Task: estimate the r²SCAN molecular dynamics result for the recoil ejection of SiH from the surface of Si(100)-(2×1) surface with all dimers doubly occupied by H (one per dimer atom) (kick 50° from the outward normal at a random open azimuth to the group SiH as a whole, which has 3 Si-Si bonds to the surface and whose Si lies 1.39 Å below the highest atom, 1.18 nm² cell at 0 K, one trajectory after a recoil of 10.14 eV).
Answer: gain in potential energy (at 155.13 fs) 7.66 eV and gain in potential energy (at 259.48 fs) 7.84 eV